Computed values

1. Zr2AsN (P63/mmc): DFT (r2SCAN) calculated density 7.11 g/cm3, signed distance to the hull of all other phases (positive above) 98 meV per atom, cohesive energy 6.30 eV/atom, N(EF) 0.17 per eV per atom
2. Na7InS3 (P4/nmm): r2SCAN+rVV10 calculated density 2.41 g/cm3, signed distance to the hull of all other phases (positive above) 28 meV per atom, cohesive energy 2.86 eV/atom, N(EF) 0.08 per eV per atom
3. orthorhombic calcium bromide: rev-vdW-DF2 calculated density 3.44 g/cm3; vs experimental value: density 3.35 g/cm³ (298 K)
4. rhombohedral calcium uranate: DFT (r2SCAN) calculated density 7.44 g/cm3, signed distance to the hull of all other phases (positive above) -122 meV per atom, cohesive energy 6.63 eV/atom; vs experimental value: density 7.45 g/cm³